Computed values

two layers of pseudomorphic Ru on Rh(111) by PBEsol (remark: the added element's arrangement is assumed) → surface d-band centre of Ru, referenced to the Fermi energy -1.55 eV
pseudomorphic 2 ML Ru/Ir(111) by r2SCAN+rVV10 (remark: the added element's arrangement is assumed) → surface d-band centre of Ru, referenced to the Fermi energy -1.55 eV